DFT results

r²SCAN+rVV10 gives a surface Co atom (bonded to 9 Co, and to 2 F of the adsorbate; 0.2 Å above the adsorbate-free surface's top heavy atom; one of 2 alike) beside the adsorbed product of the step MoF6 → MoF5* + F* on uncovered (0001) face of cobalt (coverage 1.19 per nm²) (remark: the product may have lower forms) a Co-Co bond length (min) of 2.44 angstrom, a maximum bond distance r_max(Co–Co) of 2.57 angstrom, a shortest Co–F bond length to the adsorbate of 2.03 angstrom and a maximum Co–F bond distance to the adsorbate of 2.20 angstrom.